crystal; space group; case; experiment; theory; result
LaInSe3; Pnma; -; LaInSe3 (hexagonal): density = 5.78 g/cm³ (directly measured density, not X-ray); r2SCAN+rVV10; "density 6.54 g/cm³; cohesive energy 4.51 eV/atom"
GePN3; Cc; (010) surface; -; DFT-r2SCAN; surface energy 1.2 J/m2
ZnInAlS4; P21/m; -; -; r2SCAN+rVV10; "density 3.73 g/cm³; energy above competing phases 20 meV/atom; cohesive energy 3.92 eV/atom"
BaCuScSe3; Cmcm; -; -; r2SCAN+rVV10; formation energy -1.8 eV/atom
PuMgRhIn3; Pmma; -; -; DFT-r2SCAN; "density 8.95 g/cm³; energy above competing phases -20 meV/atom; cohesive energy 3.44 eV/atom; states at Fermi level 0.53 per eV per atom"
Nb8Mo7SbO32; Fmm2; -; -; DFT-HSE06; "largest atomic moment 1.60 μB; magnetisation 0.06 T"
Cd(SH)Cl; P63mc; -; -; DFT-HSE06; "calculated least direct gap 3.67 eV; calculated band gap with spin-orbit coupling 3.65 eV"
La2Y3Pt4; P21/c; (111)-oriented surface; -; DFT-r2SCAN; surface energy 1.1 J/m2
Rh3TlPbS2; R-3m; -; -; r2SCAN+rVV10; "density 10.06 g/cm³; energy above competing phases -36 meV/atom; cohesive energy 4.63 eV/atom; states at Fermi level 0.04 per eV per atom"
K2V3O8; P4bm; -; -; DFT-r2SCAN; lowest optical vibration at Γ 44 cm⁻¹
Ge5Te6; C2/m; (110)-oriented surface; -; DFT-r2SCAN; work function 4.9 eV
SrNi5P2; Immm; -; -; DFT-r2SCAN; "density 6.79 g/cm³; energy above competing phases 45 meV/atom; cohesive energy 4.54 eV/atom; states at Fermi level 0.65 per eV per atom"
La2GaGe2; C2/m; -; -; r2SCAN+rVV10; "shear modulus 44 GPa; Young's modulus 110 GPa"
Ca3Sn2O7; Cmc21; start: r²SCAN; -; G0W0 from r2SCAN; "least direct gap by G0W0 from r2SCAN 5.13 eV; excess of the least direct gap over the band gap by G0W0 from r2SCAN 0.06 eV"
Mn4FeGa; C2/m; -; -; DFT-r2SCAN; lead of the lowest order, collinear or not, over parallel spins 171 meV per magnetic atom
Hf5ZrN5; C2/m; (201)-oriented surface; -; DFT-r2SCAN; surface energy 2.0 J/m2
Sc2CoSn6; Cmmm; (010)-oriented surface; -; RPBE; adsorption energy of C by RPBE 2.39 eV
Fe3Ir8; C2/m; -; -; DFT-r2SCAN; formation energy -0.1 eV/atom
Th5Cu6; Cmmm; -; -; DFT-r2SCAN; formation energy -0.1 eV/atom
Cd5ZnO6; C2/m; -; -; DFT-r2SCAN; formation energy -1.3 eV/atom
ordered Zr0.5Ti0.5O2; P21212; interstitial gallium atom; -; r2SCAN, against HSE06's band edges; defect's deepest level, from the nearer band edge 0.68 eV
In2Ge2O7; P21/c; -; -; r2SCAN+rVV10; net magnetic moment 0.0 μB/atom
Lu2ZrO5; Cmcm; -; -; DFT-HSE06; "calculated least direct gap 5.93 eV; calculated band gap with spin-orbit coupling 5.76 eV"
Cu23CrO24; P-1; -; -; r2SCAN+U; "largest atomic moment 2.84 μB; magnetisation 0.00 T; lead of parallel spins over the best other order -36 meV per magnetic atom"